First-principles data

A (110)-oriented surface of Ca2Ti2SnO8 (space group C2/m) (10.5 Å thick layer) was studied in r2SCAN, where its ionization potential equals 6.38 eV.
Within TASK, a (001)-oriented surface of Sc2InN3 (space group Cmcm) (6.8 Å thick layer) is found to have an ionization potential of 3.83 eV.
A (110)-oriented surface of CuBi3O6 (space group P2/m) (12.6 Å thick layer) was studied in vdW-DF3-opt2, where its ionization potential equals 5.44 eV.
A (010)-oriented surface of LiSrAs (space group Pnma) (6.7 Å thick layer) was studied in PBEsol, where its ionization potential equals 3.26 eV.
A (010)-oriented surface of Ga2Al2NP3 (space group Cm) (9.1 Å thick layer) was studied in WC, where its ionization potential equals 5.38 eV.
A neutral Se vacancy (next to 1 Ga and 3 Rh) in a sheet of RhGaSe3 (20-atom simulation cell) was studied in PBEsol (remark: doubtful), where its ionization potential equals 5.17 eV.
A sheet of GaSe (space group C2/m) (2 layers) was studied in SOGGA, where its ionization potential equals 5.41 eV. Measurements on GaSe (phase not stated) find an ionisation energy of 5.4 eV.
A (0001)-oriented surface of BaAu3Bi3 (space group P63/m) (7.2 Å thick layer) was studied in HSE06, where its ionization potential equals 3.99 eV.
A two-dimensional crystal of In2S3 (indium sulfide) (space group Pbam) (2L) was studied in mTASK, where its ionization potential equals 6.65 eV.
A (100)-oriented surface of CdZnSSe (space group Pmn21) (6.1 Å thick layer) was studied in PBEsol+D3(BJ), where its ionization potential equals 6.00 eV.
A (001)-oriented surface of BaCrO4 (barium chromate) (space group Cmcm) (11.9 Å thick layer) was studied in TASK, where its ionization potential equals 7.13 eV.
A (100)-oriented surface of FrNa2P (space group Pmmn) (9.9 Å thick layer) was studied in HSE06, where its ionization potential equals 2.92 eV.